First-principles data

With RPBE//r²SCAN+rVV10, we obtain for the etch step *ReF4 + *F → ReF5(g) (the Re is an adatom, and takes F from the terrace) on Re(0001) with 3.8 F per nm² on its terrace (1.05 nm² cell) (remark: not checked against measurements) an activation barrier of 1.16 eV and a reverse barrier (from the adsorbed products) of -0.05 eV.

With r2SCAN meta-GGA, we obtain for an ordered alloy with Y substituting for 1 of 2 Al atoms in AlN in P63mc, no. 186 (hexagonal wurtzite, P3m1-symmetric AlYN2 cell with no net charge, containing pure Y (0001) atomic layers) (remark: good to about 1 Å³) a volume change per Y atom (from the pure host) of 15.5 Å³.

Calculations on Ta on Hf's site next to Zr on Hf's site in HfO2 in Pca21 (charge 0, spin 1/2, about C1 symmetry, nucleus: Zr with 7 O at 2.04 to 2.28 Å, part of the defect, 3.77 Å from the atom with the most spin) with HSE06 hybrid DFT (remark: not checked against measurements; the electron may be partly the host's own) yield a quadrupole coupling eQVzz/h of ⁹¹Zr of 18.5 MHz and a field-gradient asymmetry η of 0.87.

With HSE06 hybrid DFT, we obtain for an As vacancy with added S near the interface of Al2O3 on cation-terminated In0.5Ga0.5As(001) (2.0 Å into the In0.5Ga0.5As from interface 1, the upper cation-terminated (001) face of In0.5Ga0.5As against Al2O3) (remark: one site in one model; shallow levels aren't counted) a stable charge across the gap of In0.5Ga0.5As of 1 e.

With DD-r²SCAN, we obtain for F on O's site in hexagonal La2O3 in P-3m1 (on the O site with 6 La neighbours at a mean 2.73 Å, net spin 1 μB at charge 0 and 0 μB at charge -1, in a metastable form at charge -1) (remark: the host itself traps this carrier about as well) a transition level above valence band (0/-1) of 5.61 eV and a transition level below conduction band (0/-1) of 0.43 eV.

Calculations on the Ge–Ca complex (Ge_Al–Ca_Al) in α-Al2O3 in R-3c, no. 167 (most favourable atomic arrangement for each defect charge) with HSE06 hybrid DFT (remark: the supercell may bias an open shell's anisotropy; not checked against measurements) yield a change in formation energy at a hydrostatic volume change of -1.5% (charge +2, Fermi level at the valence band top) of 363 meV, a change in formation energy at a hydrostatic volume change of +1.5% (charge +2, Fermi level at the valence band top) of -360 meV, a change in formation energy at -2% biaxial strain in the (001) plane (charge +2, Fermi level at the valence band top) of 870 meV, a change in formation energy at +2% biaxial strain in the (001) plane (charge +2, Fermi level at the valence band top) of -449 meV, a change in formation energy at -1% strain under uniaxial stress along [100] in the most favourable orientation (charge +2, Fermi level at the valence band top) of 119 meV and a change in formation energy at +1% strain under uniaxial stress along [100] in the most favourable orientation (charge +2, Fermi level at the valence band top) of -98 meV.

Calculations on Ir interstitial in a-Sc2O3 (charge state +1, averaged over cells) with DD-PBE0 on r²SCAN geometries (remark: not checked against measurements; a learned potential made the glass; a saddle is unconfirmed; a lower path may be missing) yield a barrier to migrate 10 Å from its lowest site of 3.64 eV.

Calculations on the ligand transfer Cl* + Hhfac → hfac* + HCl, which hands hfac to the added Co atom (originally bonded to 4 Cl) on CoCl2(10-14) with one added CoCl2 unit (1.49 nm² surface cell) with transition-state theory on HSE06-D3(BJ)//r²SCAN+rVV10 (remark: r2SCAN+rVV10 missed its lab check on barriers; a higher saddle may lie on the way) yield a log10 of the rate of crossing the barrier in s⁻¹ (from the gas at 1 Torr, per free site, 150 °C) of 3.8, a log10 of the rate of crossing the barrier in s⁻¹ (from the gas at 1 Torr, per free site, 250 °C) of 2.9, a log10 of the rate of crossing the barrier in s⁻¹ (from the gas at 1 Torr, per free site, 350 °C) of 2.3, a log10 of the rate constant of crossing the barrier in s⁻¹ (from the adsorbed state, 150 °C) of 7.3, a log10 of the rate constant of crossing the barrier in s⁻¹ (from the adsorbed state, 250 °C) of 8.4 and a log10 of the rate constant of crossing the barrier in s⁻¹ (from the adsorbed state, 350 °C) of 9.1.

Calculations on the N–Al complex (N_O–Al_In) in c-In2O3 (charge +2, spin 1/2, on the In site with 6 O at a mean 2.19 Å, about C1 symmetry, nucleus: In with 6 O at 2.13 to 2.36 Å, 3.34 Å from the atom with the most spin) with DD-PBE0 on HSE06 geometries (remark: the isotropic part lacks core polarization) yield an isotropic ¹¹⁵In hyperfine coupling a of 80.4 MHz and an axial ¹¹⁵In hyperfine coupling b (A∥ = a + 2b) of 7.51 MHz.

With r²SCAN with semicore states, we obtain for an O atom (bonded to 3 In at 2.08 to 2.16 Å) in amorphous In-Zn oxide (In:Zn = 1:2) (defect-free, quenched sample 5) (remark: such values missed their lab check; a learned potential made the glass) a quadrupole coupling C_Q of ¹⁷O of 4.94 MHz.

With r2SCAN meta-GGA, we obtain for an O atom (bonded to 3 Ga; 3.44 Å from the defect) at an O vacancy holding one H (charge -1; as H on metal; the missing O was bonded to 1 In and 2 Ga; nearest metals Ga at 1.6 Å, Ga at 2.0 Å, In at 2.2 Å, Ga at 3.3 Å and Ga at 3.3 Å) in In-Ga-O in the amorphous phase (In:Ga at. ratio 1:5) (remark: such values missed their lab check; a learned potential made the glass; metals trap two of the electrons, and in HSE06 such forms are almost never as stable as charge +1) a quadrupole coupling C_Q of ¹⁷O of 6.10 MHz and a field-gradient asymmetry η of 0.15.

Calculations on the gas-phase dissociation TePhCl → TePh + Cl with PBE0-D3(BJ)//ωB97X-D3(BJ) (remark: not checked against measurements) yield a bond dissociation energy at 0 K of 2.58 eV.

With r²SCAN ΔSCF on HSE06 geometries, we obtain for an Al atom (bonded to 4 O at 1.73 to 1.85 Å; 2.3 Å from the defect's centre; 3.6 Å into the amorphous Al2O3 from the interface) at an O vacancy (charge 0; 5.2 Å into the amorphous Al2O3 from the interface) in a stack of amorphous Al2O3 film on amorphous SiO2 (remark: atoms' shifts narrowly missed their lab check; one small model of the interface; the frozen core made Al's shifts 12% off in test molecules) a core-level Al 2p binding-energy shift (relative to the same atom without the defect) of -0.44 eV.

Calculations on the protolytic equilibrium [Pd(SO4)(H2O)3] ⇌ [Pd(SO4)(OH)(H2O)2]⁻ + H⁺ in aqueous medium (ligand, in any protonation state: sulfate) with LC-ωPBE-D3(BJ)/SMD//B3LYP-D4 with no outer waters and a literature proton hydration energy (remark: the same calculation in ωB97M-V/SMD missed its lab check; the method's mean absolute error on like measurements is 4.1 log units) yield a pKa at 25 °C of 5.1.

Calculations on the Si–N bond-breaking reaction between OH⁻ and a cluster mimicking silicon nitride (SiF3-N(SiH3)2) under aqueous conditions (2 additional explicit water molecules, 1 M etchant, associative mechanism) with r²SCAN-D4/SMD//B3LYP-D4 (remark: this method missed its lab check; ωB97M-V's Si-N barriers are far below those from measured etch rates) yield a Gibbs energy barrier at 25 °C (largest rise from the reactants or any minimum reached first) of 68.1 kJ/mol and a log10 of the Eyring rate per bond in s⁻¹ (25 °C, 1 mol/L of etchant) of 0.9.

Calculations on the vacancy–Mg complex (V_N–Mg_B) in h-BN (at the measured lattice, charge +1, spin 1/2, about Cs symmetry, nucleus: N with 3 B at 1.44 Å, 2.44 Å from the atom with the most spin, mean of 2 alike) with HSE06 hybrid DFT yield a principal ¹⁴N hyperfine value (smallest in size) of 3.21 MHz, a principal ¹⁴N hyperfine value (middle in size) of 3.37 MHz, a principal ¹⁴N hyperfine value (largest in size) of 8.15 MHz and a core-polarization part of the isotropic ¹⁴N hyperfine coupling of -1.49 MHz.

With optB88-vdW//rev-vdW-DF2, we obtain for the reaction Al(C2H5)3* → Al(C2H5)2* + C2H5* on Al-terminated RuAl(100) precovered with 1.9 dmbd per nm² (1.61 nm² cell, dmbd: 2,3-dimethylbutadiene) (remark: the same calculation in rev-vdW-DF2 missed its lab check on clean surfaces' barriers; the layer rearranges into a higher form than its reference, and a lower one may exist) an activation barrier from the adsorbed reactant of 1.47 eV and an energy of the transition state relative to the gas-phase reactant of 0.42 eV.

With r2SCAN meta-GGA, we obtain for a Zn atom (bonded to 5 O; 3.62 Å from the defect) at an O vacancy with one H 3.9 Å away (charge -1; as H on metal; the missing O was bonded to 1 In, 2 Ga and 1 Zn; the metals nearest to the vacant site are Ga at 1.8 Å, In at 2.0 Å, In at 2.2 Å, Zn at 2.5 Å and In at 3.2 Å) in amorphous In-Ga-Zn oxide (In:Ga:Zn = 1:2:1) (remark: such values missed their lab check; a learned potential made the glass; the structure isn't a minimum in HSE06; metals trap two of the electrons, and in HSE06 such forms are almost never as stable as charge +1) a quadrupole coupling C_Q of ⁶⁷Zn of 18.7 MHz and a field-gradient asymmetry η of 0.66.

With r²SCAN+rVV10//rev-vdW-DF2, we obtain for RhCl(CO)2 adsorbed on Al/Rh-terminated RhAl(110) precovered with 4.0 C2H5 per nm² (1.01 nm² cell) (remark: the same calculation in rev-vdW-DF2 missed its lab check on clean surfaces) an adsorption energy (negative if bound) of -3.52 eV.

With r2SCAN meta-GGA, we obtain for an O atom (bonded to 2 In and 1 Ga; 3.76 Å from the defect) at interstitial H (charge +1; as a hydroxyl; nearest metals Ga at 2.4 Å, In at 2.8 Å, Ga at 2.8 Å, In at 3.0 Å and Ga at 3.1 Å) in In-Ga-O in the amorphous phase (In:Ga at. ratio 1:2) (remark: such values missed their lab check; a learned potential made the glass) a quadrupole coupling C_Q of ¹⁷O of 5.33 MHz and a field-gradient asymmetry η of 0.12.

Calculations on Cr replacing Ga (Cr_Ga) in 3C-GaP (q = -1, S = 4/2, without phonon–carrier scattering, n_def = 1×10²⁰ cm⁻³) with PBEsol (partly with r²SCAN force constants) + T-matrix and Boltzmann transport (remark: the same calculation in r2SCAN missed its lab check on dopants that give free carriers; the defect's scattering is probably a little low; leaves out scattering by the defect's spin or reorientation; rough, as its electronic state depends on the k-points; sensitive to a small gap between the defect's levels) yield a mean phonon-defect scattering rate from the force-constant change alone (0.5 THz) of 3.6 ns⁻¹, a mean phonon-defect scattering rate from the force-constant change alone (1 THz) of 470 ns⁻¹, a mean phonon-defect scattering rate from the force-constant change alone (1.5 THz) of 110 ns⁻¹, a mean phonon-defect scattering rate from the force-constant change alone (2 THz) of 110 ns⁻¹ and a mean phonon-defect scattering rate from the force-constant change alone (3 THz) of 64 ns⁻¹.

Calculations on the protonolysis reaction TaFI4(g) + HF(g) → TaF2I3(g) + HI(g) with transition-state theory with Eckart tunneling on PBE0-D3(BJ)//ωB97X-D3(BJ) (remark: the same calculation in ωB97M-V missed its lab check on rates) yield a log10 of the rate constant in cm³ molecule⁻¹ s⁻¹ (100 °C, high-pressure limit) of -13.8, a log10 of the rate constant in cm³ molecule⁻¹ s⁻¹ (200 °C, high-pressure limit) of -13.6, a log10 of the rate constant in cm³ molecule⁻¹ s⁻¹ (300 °C, high-pressure limit) of -13.4 and a log10 of the rate constant in cm³ molecule⁻¹ s⁻¹ (400 °C, high-pressure limit) of -13.3.

Calculations on Ag at the Σ9 (221)[1-10] symmetric tilt grain boundary in fcc Rh (substituting for Rh, 4.62 solute atoms per nm²) with PBEsol + Landauer transport (remark: the same calculation in r2SCAN missed its lab check on pure metals' clean boundaries; may not be converged) yield a specific resistance added to the clean boundary's of 0.144 fΩ m², a specific resistance of 0.551 fΩ m², a mean electron reflection probability of 55.3 % and a Landauer conductance per area of 1.003 ×10¹⁵ S/m².

Calculations on oxygen vacancy near the interface of (0001)-oriented GaN with Al2SiO5 (at 1.1 Å from interface 2 into amorphous Al2SiO5 (GaN (000-1), N face, against Al2SiO5), site bonded to 2 Al plus 1 Si) with r2SCAN meta-GGA (remark: one site in one model; one charge is only metastable; a lower structure may be missing; the same calculation in HSE06 missed its lab check) yield a transition level above valence band of GaN (+2/+1) of 2.43 eV.

Calculations on the vacancy–Si complex (V_As–Si_Ga) in zincblende AsGa (Cs-symmetric defect, net charge 0) with RPBE at r²SCAN's lattice yield a mean distance from Si to 3 As neighbours (for the defect's Si, 64-site cell, one k-point) of 2.458 Å.

With RPBE-D3//r²SCAN+rVV10, we obtain for NO adsorption on fluorinated rutile-phase SnO2(110) (4.7 F_t and 4.7 F_br per nm²) (intact molecule, surface coverage 0.78 nm^-2) (remark: not checked against measurements; the gap nearly closes, so it's sensitive to the cell and method; depends on the slab's thickness) an adsorption energy (negative if bound) of -0.80 eV.

With transition-state theory on RPBE with r²SCAN+rVV10's prefactor, we obtain for one adsorbed aluminum atom at a step with a triangular microfacet (B type) on the (0001) surface of zinc (remark: the same calculation in r2SCAN+rVV10 missed its lab check on barriers; the adatom is metastable, as it's lower once it enters or rearranges the surface) a rate per path of hopping along the step's foot (25 °C) of 2.4e+09 s⁻¹, a rate per path of hopping along the step's foot (100 °C) of 1.1e+10 s⁻¹, a rate per path of hopping along the step's foot (250 °C) of 5.8e+10 s⁻¹ and a rate per path of hopping along the step's foot (400 °C) of 1.5e+11 s⁻¹.

With r²SCAN ΔSCF, we obtain for a Ga atom (with a share of the trapped electrons; neighbours O at 1.85, 1.88 and 1.89 Å; nearest metal Zn at 2.45 Å; 4.6 Å from the defect) at interstitial H (charge -1; as a hydroxyl; nearest metals Zn at 2.6 Å, Zn at 2.7 Å, In at 3.0 Å, Ga at 3.5 Å and In at 3.8 Å) in low-density a-InGaZnO4 (ρ = 4.75 g/cm³) (remark: not checked against measurements; a learned potential made the glass; the structure isn't a minimum in HSE06; metals trap two of the electrons, and in HSE06 such forms are almost never as stable as charge +1; includes a lasting rearrangement of the glass; without the cell's charged background, about 0.2 eV higher per unit of positive charge) a core-level Ga 2p binding-energy shift (relative to its element's mean in the defect-free film) of -0.90 eV.

With PBEsol on r²SCAN+rVV10 geometries, we obtain for a short-circuited TiC(111)/Ga0.67Sc0.33N(0001)/TiC(111) capacitor with a wurtzite film and Ti-terminated electrodes (t = 8 cation layers, cation-ordered alloy (minority species in zigzag chains), TiC (B1) strained to lattice-match the film, monodomain state) (remark: the same calculation in r2SCAN+rVV10 missed its lab check; the electrode is strained by up to 6.3%; an interface reacted; rough, as the potential in the film isn't linear; includes any change in the interface's bonding) a change in the electron barrier on polarization switching (pointing away from the electrode minus toward it) of 0.44 eV.

Calculations on the etch step (*N)HfF3 + HF(g) + H2O(g) → *NH + HfF4(g) + H2O(g) (HF breaking the last Hf-N back bond, with H2O as the proton's relay; once the site has reacted with 2 HF; Hf in place of the reacting Si atom; the site also has a dative bond to *NH2) on β-Si3N4(0001) with 6.0 NH2 and 6.0 NH per nm² (1.50 nm² cell) with rev-vdW-DF2//r²SCAN+rVV10 (remark: r2SCAN+rVV10 missed its lab check on barriers; a higher saddle may lie on the way) yield an activation barrier (from the adsorbed state) of 1.06 eV, a transition-state energy (relative to the separated reactants) of -0.39 eV, a reverse barrier (from the adsorbed products) of 1.53 eV and an overall barrier (largest rise from any state to a later one, desorption included) of 2.25 eV.

Calculations on an O atom (bonded to 2 In and 1 Ga; 2.91 Å from the defect) at an O vacancy holding one H (charge -1; as H on metal; the missing O was bonded to 3 In; nearest metals In at 1.8 Å, In at 2.2 Å, In at 2.2 Å, In at 2.9 Å and In at 3.6 Å) in amorphous multicomponent oxide with In, Ga and Zn cations in a mole ratio of 10:1:1 with r2SCAN meta-GGA (remark: such values missed their lab check; a learned potential made the glass; it may ionize in a larger cell; metals trap two of the electrons, and in HSE06 such forms are almost never as stable as charge +1) yield a quadrupole coupling C_Q of ¹⁷O of 4.18 MHz and a field-gradient asymmetry η of 0.28.

With r2SCAN meta-GGA, we obtain for Y interstitial in a-AlN (averaged over cells with only the lowest-energy site of each counted) (remark: not checked against measurements; a learned potential made the glass; a charge between them is left out, as it didn't stay on the guest) a transition level above valence band (+3/+1) of 1.05 eV.